First-principles data

crystal; system; functional; remark; result
the third transition state in the aqueous cleavage of the Al-O bond of Al(OH)2(H2O)-OAl(OH)2(H2O) (a cluster model of Al2O3) by HO2⁻ (keeping its O-O bond); "3 further explicit waters, etchant at 1 mol/L, a path on which the metal first binds the new group; at this point: 3 H transfers"; B3LYP-D4/C-PCM; -; "r(Al–O_leaving) 1.730 Å; imaginary frequency magnitude 251 cm⁻¹"
the reactant complex of the gas-phase reaction Al(CH3CH(CH3)O)(CH3)2 + Si(OH)(OSiH3)3 → Al(OSi(OSiH3)3)(CH3)2 + CH3CH(CH3)OH; "singlet; second reactant: a molecular model of a lone silanol; surface modeled: silica"; ωB97X-D3(BJ); -; "Al–O distance (bond broken in the reaction) 1.77 Å; aluminum-oxygen bond order from Mayer analysis for the bond that the reaction breaks 0.81; H–O distance (bond broken in the reaction) 0.98 Å; hydrogen-oxygen bond order from Mayer analysis for the bond that the reaction breaks 0.86; aluminum–oxygen distance for the bond that the reaction forms 3.47 Å; Mayer bond order (MBO) of the Al–O bond created during the reaction 0.03"
gas-phase reaction Al(CH3)2Cl + H2O2 → Al(CH3)2(OOH) + HCl; -; ωB97X-D3(BJ); -; "Al-O bond length in the first product (bond formed by the reaction) 1.80 Å; Mayer bond order (MBO) of the newly formed Al–O bond in the first product 1.28; Al Hirshfeld charge (first product) 0.55 e; r(H–Cl) for the bond formed in the second product 1.28 Å; Mayer bond index for the H-Cl bond formed in the second product 0.99"
gaseous AlOI⁺; doublet, cation of: iodooxoaluminium; ωB97X-D3(BJ); -; "Al–O distance 1.708 Å; Al–I distance 2.328 Å; θ_I-Al-O 180 degrees"
gas-phase reaction Al(CH3)2Cl + HCOOH → Al(HCOO)(CH3)Cl + CH4; -; ωB97X-D3(BJ); -; "Al-O bond length in the first product (bond formed by the reaction) 1.92 Å; Mayer bond order (MBO) of the newly formed Al–O bond in the first product 1.25; Al Hirshfeld charge (first product) 0.54 e; r(H–C) for the bond formed in the second product 1.10 Å; Mayer bond index for the H-C bond formed in the second product 1.00"
gaseous Al(OH)2⁺; singlet, cation of: dihydroxoaluminium; ωB97X-D3(BJ); a structure keeps a stray imaginary mode; "r(Al-O) (center to ligand) 1.590 Å; θ(O–Al–O) 180 degrees"
gaseous Al(OMe); name: methoxoaluminium; ωB97X-D3(BJ); -; Al–O distance 1.676 Å
the transition state of the gas-phase ligand exchange Ir(acac)(CO)2 + AlH3 → IrH(CO)2 + AlH2(acac); "singlet path, step 1 of 2; acac: acetylacetonate"; ωB97X-D3(BJ); -; "aluminum–oxygen distance for the bond that the reaction forms 1.89 Å; Mayer bond order (MBO) of the Al–O bond created during the reaction 0.55"